compound	system	theory	remark	result
interstitial O near SiO2 on polar Al0.25Ga0.75N faces	2.4 Å into the Al0.25Ga0.75N from interface 2, the N face, (000-1), of Al0.25Ga0.75N against SiO2, bonded to 2 Al + 2 Ga at charge +2, bonded to 2 Al + 1 Ga at charge -2	TASK	one site in one model; a metastable level in HSE06; the same calculation in HSE06 missed its lab check	transition level above valence band of Al0.25Ga0.75N (0/-1) 2.28 eV
(2×1)-reconstructed Si0.5Ge0.5(100) with each dimer atom capped by a single Cl	surface Si atom (bonded to Cl and Si, and to 2 O of the adsorbate; 1.6 Å below the adsorbate-free surface's top heavy atom) beside reacted RuO4 (split into O2Ru (on Ge and Si), O (on Ge and Si) and O (on Si)), coverage 0.82 per nm²	r²SCAN+rVV10	one random arrangement of the alloy; other products may be lower	bond length Si-Cl 2.01 Å; bond length Si-Si 2.28 Å; shortest bond length Si-O (to the adsorbate) 1.61 Å; longest bond length Si-O (to the adsorbate) 1.69 Å